| Formula | Space group | Case | Method | Remark | Result |
|---|---|---|---|---|---|
| activated complex in the gas-phase reaction between SiCl(CH₃)₃ and cyclic NHSiH₂NHSiH₂ yielding Si(CH₃)₃(NHSiH₂NHSiH₂Cl) | - | singlet path; second reactant: a molecular model of a silazane ring of two Si; surface modeled: silicon nitride | ωB97X-D3(BJ) | - | Si-Cl distance (forming bond) 2.65 Å; Si-Cl Mayer bond order (forming bond) 0.34 |
| WOCl* on Si-terminated t-WSi₂(112) | - | - | rev-vdW-DF2 | this method missed its lab check on binding energies | harmonic free energy of adsorption at 10 Pa (200 °C) -4.62 eV; harmonic free energy of adsorption at 10 Pa (300 °C) -4.32 eV; harmonic free energy of adsorption at 10 Pa (400 °C) -4.03 eV |
| copper (Cu) | No. 225 | gold replacing copper at the intrinsic stacking fault on the (111) plane | r²SCAN | - | Bader charge of Au (on the site nearest the fault plane) -0.58 e; distance from Au to its nearest atom (on the site nearest the fault plane) 2.588 Å; Bader charge of Au (far from the fault) -0.58 e; distance from Au to its nearest atom (far from the fault) 2.588 Å; relaxation volume (far from the fault) 7.1 Å³ |
| HF on the bare nickel (100) surface | - | coverage 1.04 per nm², intact | vdW-DF2 | the same calculation in r2SCAN+rVV10 missed its lab check | adsorption energy (negative if bound) -0.16 eV |
| gaseous IrMeF3⁻ | - | triplet, anion of: trifluoro(methyl)iridium | B2GP-PLYP-D3(BJ)//ωB97X-D3(BJ) | the singlet is spin-contaminated, so the true gap is probably about twice this | electronic energy of the singlet relative to the triplet 0.41 eV |
| amorphous Si₃N₄ surface with 4.3 F/nm² and 4.3 NH/nm² | - | etch step (*N)3SiF + H2O(g) → (*N)2SiF(OH) + *NH (H2O breaking the Si-N back bond), at the Si that starts bonded to F at 1.58, N at 1.73, N at 1.77 and N at 1.80 Å, whose 1.80 Å bond breaks, 1.16 nm² cell | transition-state theory on HSE06-D3(BJ)//r²SCAN+rVV10 | r2SCAN+rVV10 missed its lab check on barriers; a higher saddle may lie on the way; its edge-sharing tetrahedra may be unusually reactive; one patch of a glass that a learned potential made; one site of one small amorphous model; the surface is metastable, as it has a lower form | log10 of the rate of crossing the barrier in s⁻¹ (from the gas at 1 Torr, per free site, 25 °C) -4.6; log10 of the rate of crossing the barrier in s⁻¹ (from the gas at 1 Torr, per free site, 250 °C) -2.1; log10 of the rate of crossing the barrier in s⁻¹ (from the gas at 1 Torr, per free site, 600 °C) -0.7; log10 of the rate constant of crossing the barrier in s⁻¹ (from the adsorbed state, 25 °C) -3.4; log10 of the rate constant of crossing the barrier in s⁻¹ (from the adsorbed state, 250 °C) 3.0; log10 of the rate constant of crossing the barrier in s⁻¹ (from the adsorbed state, 600 °C) 6.3 |
| isolated Ni⁰–Rb⁰ atom pair | - | lowest electronic state found, relative to the separate atoms | scalar-relativistic ωB97M-V | not checked against measurements | interaction energy (0.6 Å apart) 933.5 eV; interaction energy (0.7 Å apart) 538.3 eV; interaction energy (0.8 Å apart) 301.8 eV; interaction energy (0.9 Å apart) 175.5 eV; interaction energy (1 Å apart) 105.9 eV; interaction energy (1.1 Å apart) 65.44 eV |
| α-cristobalite SiO₂(101) slab with a single-silanol surface coverage of 4.9 per nm² | - | ordered monolayer of the silanetriol C12H12O3Si (O-H* + R-Si(OH)3 → O-Si(OH)2R* + H2O, R = biphenyl-4-yl), 2.45 molecules per nm², 1 per cell | r²SCAN+rVV10 on rev-vdW-DF2 geometries | this kind of calculation missed its lab check; such changes were mostly too negative; the silanes aren't cross-linked | change in work function on coating (the step in the vacuum level, with no band bending) -1.85 eV |
| amorphous indium gallium zinc oxide with an atomic ratio of In:Ga:Zn = 2:1:1 | - | In atom (bonded to 5 O; to 6 O without the defect; 3.28 Å from the defect) at interstitial H (charge -1; as H on metal; nearest metals Ga at 1.5 Å, In at 2.3 Å, In at 2.9 Å, In at 3.1 Å and In at 3.3 Å) | r²SCAN | such values missed their lab check, which had only other elements; a learned potential made the glass; usually not the lowest form at this charge; includes a lasting rearrangement of the glass | quadrupole coupling C_Q of ¹¹⁵In -197 MHz; field-gradient asymmetry η 0.80 |
| SiF₂N(CH₃)₂(a) → SiFN(CH₃)₂(a) + F(a) on the Si-terminated (101̄2) face of NbSi₂ | - | - | rev-vdW-DF2 | this method missed its lab check | activation barrier from the adsorbed reactant 1.09 eV |
| polar Pca2₁ Hf₀.₅Zr₀.₅O₂ with cation-site fractions of 12.5% Al and 12.5% Ta | - | stress-free, one quasi-random Hf12Zr12Al4Ta4O64 cell, lowest unconstrained path found for polarization reversal in 32 formula units | r²SCAN+rVV10 | not checked against measurements; the saddle is unconfirmed | switching barrier 19.3 meV per formula unit |
| aqueous [CrO2Cl2(OH)]⁻ | - | trigonal bipyramidal, singlet | ωB97M-V/SMD//B3LYP-D4 with no outer waters | - | HOMO energy -10.235 eV; LUMO energy (may be a diffuse state) -1.962 eV; continuum solvation energy -202.2 kJ/mol; dipole moment (about the center of mass) 0.83 D |
| stepped W(110) surface with a single Rh adatom at a close-packed step | - | - | transition-state theory on RPBE with r²SCAN+rVV10's prefactor | the same calculation in r2SCAN+rVV10 missed its lab check on barriers; the prefactor is assumed, and may be tenfold off | rate per path of descending the step by exchange (25 °C) 2.3e-15 s⁻¹; rate per path of descending the step by exchange (100 °C) 5.6e-10 s⁻¹; rate per path of descending the step by exchange (250 °C) 0.00079 s⁻¹; rate per path of descending the step by exchange (400 °C) 2.0 s⁻¹ |
| NH₃/a-HfO₂ with 6.7 surface OH groups per nm² | - | coverage 0.84 per nm², intact | r²SCAN+rVV10 | not checked against measurements; one small patch, and a learned potential made the glass | adsorption energy (negative if bound) -1.06 eV |
| gaseous SnOBr | - | name: bromooxotin | CCSD(T)//ωB97X-D3(BJ) | not checked against measurements | vertical ionization energy 10.04 eV; adiabatic ionization energy (the cation is rearranged) 8.20 eV; vertical electron affinity 3.08 eV; adiabatic electron affinity 3.47 eV; anion vertical detachment energy 3.74 eV |
| gas-phase reaction cyclo[C(CH2CH3)CH2CH2CH2CH2CH] → cyclo[C(CHCH2)CH2CH2CH2CH2CH] + H2 | - | - | r²SCAN-D4//PBE0-D3(BJ) | not checked against measurements | reaction enthalpy at 298 K 111.2 kJ/mol |